First-principles data

DFT-PBEsol gives CaF₁₂Ni₄Sr in C2/m, no. 12 (+1% isotropic strain within the (001) plane) a net moment of 0.44 μB per atom.